Simulation summary

At the r2SCAN+rVV10 level, Cd(N2H5)2(SO4)2 (space group P-1) shows a conduction-band effective mass of 0.80 m_e.
According to r2SCAN+rVV10, BaBr3 (space group P21/m, monoclinic) has an EFG Vzz (Ba) of 4.72 ×10²¹ V/m², an EFG asymmetry (Ba) of 0.03, an absolute value of eQV_zz/h at the barium nucleus of 27.0 MHz and a maximum barium nuclear quadrupole resonance (NQR) frequency of 13.5 MHz.
At the r2SCAN level, Ca3K2Si3O10 (space group P-1, triclinic) shows a hole effective mass at 17° from the normal to the ac plane of 2.9 m_e and a hole effective mass at 17° from the a axis of 5.3 m_e.
At the r2SCAN level, InZn2Rh4Zr (space group P4/mmm, tetragonal) shows a free-carrier plasma frequency of 3.65 eV, a Fermi velocity vF (rms) of 6.20 ×10⁵ m/s, a ρ·λ of 25.5 ×10⁻¹⁶ Ω m², a plasma frequency along the direction where it is lowest of 3.57 eV, an ωp,max of 3.82 eV and a ρλ product along the best axis of 23.1 ×10⁻¹⁶ Ω m².